First-principles data

PBE run on Pb3ZrTi2O9 in Cmm2, applied [010]–[100] shear of +6.75% (remark: doubtful) finished: harmonic average of the effective mass of holes over crystal directions = 0.559 m_e
LDA run on CaMnSn in P4/nmm (remark: not the ground state) finished: mean density of states in a window of roughly ±0.2 eV centred on E_F = 0.803 states/eV per atom, spin polarisation of the electronic states near the Fermi level = -24.64 %, maximum local spin moment = 3.861 μB
GW (G₀W₀@PBE) run on ZrTiCl8 in P2, biaxially strained by +1.5% in the (001) plane finished: calculated energy gap = 5.03 eV
PBEsol run on vacancy-ordered double perovskite Cs2SnCl6 in Fm-3m, +2.4% biaxial strain in the (001) plane (remark: doubtful) finished: harmonic average of the effective mass of holes over crystal directions = 1.761 m_e
LDA run on WTaS2Te2 in Pm (remark: doubtful: it includes the strain energy of another functional's geometry) finished: heat of formation = -0.62 eV/atom
PBE+U run on Ca2MnB6O12 in R-3 finished: heat of formation = -2.92 eV/atom
r²SCAN run on MgZnSe2 in Cm, biaxially strained by +0.8% in the (100) plane finished: calculated minimum direct band gap = 2.525 eV
SevenNet-l3i5 (machine-learned potential) run on GaAlNP in P3m1, biaxially strained by +1.6% in the (0001) plane (remark: without LO-TO splitting) finished: top zone-centre optical mode = 619 cm-1
PBEsol run on TlSnF3 in Pm-3m finished: calculated energy gap = 0.31 eV
HSE03 run on molybdenum(IV) selenide (MoSe2), two-dimensional structure finished: calculated energy gap = 1.90 eV
PBE run on BaGa2As2 in P21/c, biaxially strained by +1.2% in the (001) plane finished: strain-induced change in total energy = 1.118 meV/atom, average of the two in-plane principal stresses (tension taken as positive) = 0.566 GPa
PET-OMAD-S (machine-learned potential) run on ZnHgSeTe in Pmm2 finished: lowest Γ-point phonon frequency excluding acoustic modes (imaginary reported as negative) = 29.65 cm-1